compound & case & method & remark & electron affinity χ of the positively poled surface, referenced to the bulk conduction band minimum [eV] & electron affinity E_vac − EC (bulk EC, surface with negative bound polarization charge) [eV] \\
\hline
unsupported 8-cation-layer (011) slab cleaved from ferroelectric o-HfO2 (Pca21) & polar axis c, bare & r²SCAN+rVV10 & not checked against measurements; it may have no barrier to the lower form; only metastable; the k-mesh can miss a band edge & 0.31 & 2.37 \\